With DFT (PBEsol), we obtain for ZnIrBa2S6 (Fm-3m) a bulk modulus of 75 GPa.
With PET-OMat-S (machine-learned potential), we obtain for Sr2Sb2O7 (C2/m) a bulk modulus of 72 GPa.